DFT results

solid Mo(iPr-guan)(C3H7N)Cl3 (C3H7N has SMILES CC(C)[N-2]), molecular crystal, SG P-1, 2 f.u./primitive cell, hypothetical packing from the W analog, disordered structure modeled as ordered by rev-vdW-DF2 => ⟨Mo–Cl⟩ 2.396 Å, ⟨Mo–N⟩ 1.997 Å, nearest Cl–H distance between neighboring molecules 2.68 Å, nearest C–H distance between neighboring molecules 2.76 Å, min. intermol. H-H dist. 2.24 Å